Calculated properties

DFT (r2SCAN) predicts that Co$_3$VSe$_2$S$_2$ (Cmm2, no. 35) (remark: With all its spins parallel, the crystal lies 52 meV per spin above this order in r2SCAN, which is far more than in the model. So its spins don't follow the model, and none of these values can be relied on) has a θ$_{CW}$ of -158 K. DFT (r2SCAN) gives SrIrIn4 (Cmcm) a V$_{zz}$ at the Ir nucleus of 5.93 ×10²¹ V/m² and a (V$_{xx}$ − V$_{yy}$)/V$_{zz}$ at the Ir site of 0.92.